Calculated properties

crystal  symmetry  case  functional  remark  result
wurtzite GaN  P63mc  Au on Ga's site, charge +1, spin 3/2, about C3v symmetry, nucleus: Ga with 4 N at 1.93 to 1.95 Å, 3.24 Å from the atom with the most spin, mean of 6 alike  DD-PBE0 on HSE06 geometries  -  ⁶⁹Ga quadrupole coupling constant 10.1 MHz; spin-up minus spin-down electron count in the atom's Voronoi cell 0.003 electrons
initially clean amorphous InGaZnO4 after adsorption of 12.0 HBr/nm²  -  1.16 nm² cell  r²SCAN+rVV10  a rebuilt layer, which a real surface needn't reach; one patch of a glass that a learned potential made  ⟨q_Bader⟩ before modification, lifted surface O bonded to 2 added H -1.22 e; mean Bader charge after the modification, lifted surface O bonded to 2 H of the added atoms -1.23 e
NNb  P-6m2  Li_i migration  r2SCAN meta-GGA  not checked against measurements  migration barrier in all three dimensions 5.01 eV; dissolution energy of Li at the rate-limiting saddle point (reference: bulk lithium) 7.59 eV
BHOC(CH3)(CHC(CH3)(O)) adsorbed on Ir(100)  -  -  rev-vdW-DF2  -  longest C-C bond length in the adsorbate 1.52 Å
antipolar orthorhombic (Pbca) Hf0.5Zr0.5O2  -  clamped to the polar phase's (101) plane at +2% biaxial strain, in its own lowest orientation, one quasi-random Hf16Zr16O64 cell  DFT (PBEsol)  not checked against measurements  minimum pseudocubic lattice parameter 5.037 Å; intermediate pseudocubic lattice parameter 5.135 Å; long-axis lattice parameter of the pseudocubic cell 5.264 Å
gas-phase oxidative addition of PH3 to Rh(CH2CHCH2)(CO)2 to form RhH(CH2CHCH2)(PH2)(CO)2  -  -  transition-state theory with Eckart tunneling on CCSD(T)//ωB97X-D3(BJ)  the same calculation in ωB97M-V missed its lab check on rates; part of the path wasn't followed, so the barrier may be higher; may be far slower at low pressure; its basis overbinds saddles with such heavy atoms, so the barrier is probably too low  log10(k∞/cm³ molecule⁻¹ s⁻¹) at 100 °C -19.2; log10(k∞/cm³ molecule⁻¹ s⁻¹) at 200 °C -18.0; log10(k∞/cm³ molecule⁻¹ s⁻¹) at 300 °C -17.2; log10(k∞/cm³ molecule⁻¹ s⁻¹) at 400 °C -16.6
unmodified palladium (111)  -  ordered monolayer of the phosphonic acid C18H39O3P (R-PO(OH)2 → RPO3H* + ½ H2, R = octadecyl)  rev-vdW-DF2  this kind of calculation missed its lab check; r2SCAN+rVV10's magnetism here may be an artefact; at one density or more, without spin, though the layer may be magnetic  coverage Γ of lowest E per molecule (tested at 3.81, 4.36 and 5.09) 3.81 molecules/nm²
oxidation of SiF3-H at its Si-H bond by HCl-containing aqueous H2O2  -  3 further explicit waters, etchant at 1 mol/L, its parts already together, multistep oxidation  r²SCAN-D4/SMD//B3LYP-D4  this method missed its lab check; the change with temperature is unreliable  common logarithm of the transition-state theory (TST) rate per bond per second with 1 molar pre-associated etchant at 80 °C 4.8
B4 OZn  -  Li_i-Ag_Zn complex, charge +1, spin 1/2, about Cs symmetry, nucleus: Li with 3 O at 1.83 to 1.95 Å, 5 Zn at 2.42 to 2.59 Å and 1 Ag at 2.60 Å, part of the defect, 2.6 Å from the atom with the most spin  PBEsol on HSE06 geometries  -  a_iso(⁷Li) -1.15 MHz; dipolar HFCC A_dip of ⁷Li (A∥ = A_iso + 2A_dip) -0.55 MHz; ⁷Li quadrupolar coupling constant CQ -0.28 MHz; spin-up minus spin-down electron count in the atom's Voronoi cell -0.002 electrons
amorphous GeS2 network  -  reaction S-S + H2O → S-OH + H-S of one molecule with one S-S bond, at one 2.06 Å bond picked for a low transition state, with the attacked S bonded to 1 S and 1 Ge, and the leaving S to 1 S and 1 Ge at an angle of 100° to the bond  r²SCAN+rVV10  a learned potential made the glass; other bonds change too; the highest of 2 saddles; rough, as the saddle's unstable mode wasn't resolved  ZPE(TS) − ZPE(free gas) − ZPE(empty glass) 0.04 eV
amorphous Ga2O3  -  O atom (neighbours Ga at 1.82 Å (which has 4 O), Ga at 1.94 Å (5 O), Ga at 1.98 Å (6 O); 2.28 Å from the defect) at an O vacancy (charge +2; the missing O was bonded to 3 Ga; nearest metals Ga at 2.1 Å, Ga at 2.1 Å, Ga at 2.2 Å, Ga at 3.1 Å and Ga at 3.1 Å)  HSE06 ΔSCF on r²SCAN geometries  not checked against measurements; a learned potential made the glass; without the cell's charged background, about 0.2 eV higher per unit of positive charge  EB(O 1s) − ⟨EB(O 1s, defect-free film)⟩ 0.78 eV
B2Ti  P6/mmm  Cr diffusion via vacancies, on Ti's site, paired with a vacancy of Ti, rich limits set by the pure elements or spontaneous vacancies, ignoring other compounds  r2SCAN meta-GGA  this method missed its lab check; may not be converged with the cell's size; diffusion in real samples may be far faster  Ti-rich activation energy for diffusion via equilibrium vacancies 10.62 eV; B-rich activation energy for diffusion via equilibrium vacancies 7.26 eV
ordered AlSb0.5As0.5  P-4m2  S_Sb center, an ordered alloy, with the pure elements as reservoirs  r²SCAN+rVV10 with HSE06 band edges  not checked against measurements  defect formation energy at mid-gap -1.20 eV; ground-state defect charge for EF − EV = Eg/2 1 e
substitutional Al on an In site with added F near the amorphous HfO2/amorphous In2O3 interface  -  0.3 Å into the amorphous In2O3 from interface 1  HSE06 hybrid DFT  one site in one model; the passivant doesn't stay bonded at the defect; its depth differs with its charge  total spin moment in charge state +1 0.00 Bohr magnetons
amorphous InGaZnO_x (In/Ga/Zn molar ratio 3/2/1)  -  In atom (bonded to 6 O; to 5 O without the defect; 3.72 Å from the defect) at an O vacancy holding one H (charge -1; as H on metal; the missing O was bonded to 1 In, 2 Ga and 1 Zn; nearest metals Ga at 1.8 Å, In at 1.9 Å, Ga at 2.3 Å, Zn at 2.3 Å and Ga at 3.5 Å)  HSE06 on r²SCAN geometries  such values missed their lab check, which had only other elements; a learned potential made the glass; metals trap two of the electrons, and in HSE06 such forms are almost never as stable as charge +1  QCC C_Q for In-115 330 MHz
3C-SiC  F-43m  Ag on Si's site, 3C polytype, charge -1, spin 1, about C3v symmetry, nucleus: C with 3 Si at 1.81 Å and 1 Ag at 2.12 Å, 3.52 Å from the atom with the most spin  HSE06 hybrid DFT  -  isotropic ¹³C hyperfine coupling constant -3.09 MHz; dipolar part of the ¹³C hyperfine interaction, (A∥ − A_iso)/2 -0.95 MHz; spin-up minus spin-down electron count in the atom's Voronoi cell 0.025 electrons; s-projected spin magnetization within the atom's PAW sphere -0.001 electrons; spin-up minus spin-down p occupation in the atom's PAW sphere 0.011 electrons
bare monoclinic HfO2(001)  -  surface O atom (bonded to 2 Hf, and to Ti of the adsorbate; 0.3 Å below the adsorbate-free surface's top heavy atom) beside intact adsorbed TiCl4, coverage 0.95 per nm²  r²SCAN+rVV10  the surface is metastable, as it has a lower form; at best metastable, as a reacted form is lower  shortest O–Hf bond length 2.28 Å; max. O-Hf bond distance 2.41 Å; length of the O-Ti bond to the adsorbed species 1.75 Å
α-Al2O3  R-3c  interstitial W, net spin 0 μB at charge 0 and 1 μB at charge -1  HISS  one charge is never the lowest (negative U); this method missed its lab check  (0/-1) level relative to the valence band maximum 8.14 eV; (0/-1) level's depth below the conduction band minimum 1.30 eV
amorphous In-Ga mixed oxide with a molar In-to-Ga ratio of 3:1  -  O atom (of a hydroxyl; neighbours Ga at 2.08 Å (which has 6 O), In at 2.14 Å (5 O), Ga at 2.16 Å (5 O); H at 0.992 Å; 0.99 Å from the defect) at interstitial H (charge +1; as a hydroxyl; nearest metals In at 2.6 Å, Ga at 2.6 Å, Ga at 2.7 Å, In at 2.9 Å and In at 2.9 Å)  r²SCAN ΔSCF  a learned potential made the glass; without the cell's charged background, about 0.2 eV higher per unit of positive charge  EB(O 1s) − ⟨EB(O 1s, defect-free film)⟩ 1.69 eV
Ru(0001) (clean)  -  band of the symmetric stretch of H bonded to Ru and Si (mixed with the antisymmetric stretch of H bonded to Ru and Si; 2 modes per cell) at the reacting site before the step SiH2Cl* → SiH2* + Cl* (earlier: SiH2Cl2 dissociates at its bond to Cl), 1.0 nm² cell  DFT (PBEsol)  such values missed their lab check in r2SCAN+rVV10; two H had left the Si atom beforehand, which the equation doesn't show  intensity-weighted band center in the harmonic approximation 1875 cm⁻¹
the gas-phase abstraction Cu(iPr-amd) + O → Cu(CH3CH(CH3)NC(CH2)NCH(CH3)CH3) + OH  -  iPr-amd: N,N'-diisopropylacetamidinate  PBE0-D3(BJ)//ωB97X-D3(BJ)  the same calculation in ωB97M-V missed its lab check on transition metals' reaction enthalpies  molar reaction enthalpy ΔrH at T = 298 K -34.6 kJ mol⁻¹
amorphous In-Ga-Zn oxide (In:Ga:Zn = 1:1:2)  -  Zn atom (bonded to 5 O; 3.30 Å from the defect) at an O vacancy (charge 0; the missing O was bonded to 2 Ga and 1 Zn; nearest metals Zn at 1.5 Å, Ga at 1.8 Å, Ga at 2.1 Å, Zn at 3.1 Å and Zn at 3.3 Å)  LAK on r²SCAN geometries  such values missed their lab check; a learned potential made the glass; includes a lasting rearrangement of the glass  nuclear quadrupole coupling constant C_Q of ⁶⁷Zn 27.7 MHz
amorphous Ga-Zn mixed oxide with a molar Ga-to-Zn ratio of 1:5  -  O atom (of a hydroxyl; neighbours Zn at 1.95 Å (which has 4 O), Zn at 2.00 Å (4 O); H at 0.983 Å; 0.98 Å from the defect) at interstitial H (charge +1; as a hydroxyl; nearest metals Zn at 2.4 Å, Zn at 2.6 Å, Zn at 3.1 Å, Ga at 3.1 Å and Zn at 3.1 Å), 1 eV broadening, energy scale calibrated to ZnO's measured peak  LAK with a full core hole on r²SCAN geometries  not checked against measurements; a learned potential made the glass  oxygen K-edge photoabsorption cross section at peak 1 of 2 0.99 Mb; absolute height of the 2nd of 2 peaks in the oxygen K-edge absorption spectrum 1.44 Mb
CoCp2 adsorbed on Co/Si-terminated CoSi(100) precovered with 14.1 Si per nm²  -  1.56 nm² cell  r²SCAN+rVV10//rev-vdW-DF2  the same calculation in rev-vdW-DF2 missed its lab check on clean surfaces; the slab's lower magnetic state isn't used  adsorption energy, with more negative values meaning stronger binding -1.10 eV